Task: estimate the HSE06 at r2SCAN's lattice result for interstitial N in monoclinic HfO2 (space group P21/c) (charge +3, C1 symmetry, local vibrational mode: the 3rd highest of 3) (remark: its lab check passed, but had no case like this).
Answer: harmonic wavenumber 914 cm-1

Q: What does PBEsol give for the band of the Ge-H stretch of GeH2 bonded to two Si (the higher in wavenumber of 2 such; one mode per cell) at the reacting site before the step H* + H* → H2(g) (with one atom from each of two neighbouring top atoms that aren't dimerised (SiH-H and GeH-H); each site atom also has an outer H) on H-terminated Si(001)-(2×1) (computational cell 2.4 nm² in area)?
A: The harmonic wavenumber is 2051 cm-1.

Task: estimate the r2SCAN+rVV10 result for a gain peak (mostly the O-H stretch of OH bonded to Si; the lower in wavenumber of 2 such) in the infrared difference spectrum (after less before, reacting groups only, field normal to the surface, 20 cm-1 line width) of the step O-Hf(C5H5)(NMe2)2* → O-HfH(C5H5)(NMe2)* + MeN=CH2 (earlier: HfCp(NMe2)3 binds at O-H and loses NMe2 as HNMe2) on hydroxylated (101) face of α-cristobalite SiO2 with 4.9 OH nm⁻² present as single silanols (computational cell 1.6 nm² in area) (remark: such values missed their lab check in r2SCAN+rVV10; the product may have lower forms).
Answer: harmonic wavenumber 3459 cm-1

Task: estimate the rev-vdW-DF2 result for the band of the symmetric N-H stretch of weakly hydrogen-bonded NH2 bonded to Si (2 modes per cell) at the reacting site after the step Mo(CO)6 → Mo(CO)5* + CO on β-Si3N4(0001) with 6.0 NH2 and 6.0 NH per nm² (1.5 nm² cell) (remark: such values missed their lab check in r2SCAN+rVV10; the product may have lower forms).
Answer: harmonic wavenumber (intensity-weighted mean) 3420 cm-1

Task: estimate the PBEsol at r2SCAN's lattice result for a C atom occupying an O lattice site neighboring a Zr atom occupying an Al lattice site in α-aluminum oxide (charge -1, C1 symmetry, local vibrational mode: the highest of 2) (remark: its lab check passed, but had no case like this).
Answer: harmonic wavenumber 1028 cm-1

Task: estimate the ωB97X-D3(BJ) result for gaseous SiF2Cl⁻ (singlet, anion of: chlorodifluorosilyl radical).
Answer: harmonic wavenumber (mode 1 of 6 in ascending order) 199 cm-1, harmonic wavenumber (mode 2 of 6 in ascending order) 230 cm-1, harmonic wavenumber (mode 3 of 6 in ascending order) 334 cm-1, harmonic wavenumber (mode 4 of 6 in ascending order) 395 cm-1, harmonic wavenumber (mode 5 of 6 in ascending order) 721 cm-1 and harmonic wavenumber (mode 6 of 6 in ascending order) 734 cm-1

Task: estimate the HSE06 at r2SCAN's lattice result for Nb on Zr's site next to interstitial H in monoclinic ZrO2 (space group P21/c) (charge -1, C1 symmetry, local vibrational mode: the 2nd highest of 3).
Answer: harmonic wavenumber 1230 cm-1

Q: What does HSE06 at r2SCAN's lattice give for a B atom occupying a Ga lattice site neighboring H at an interstitial site in gallium(III) nitride (charge +1, Cs symmetry, local vibrational mode: the 2nd highest of 13)?
A: The harmonic wavenumber is 961 cm-1.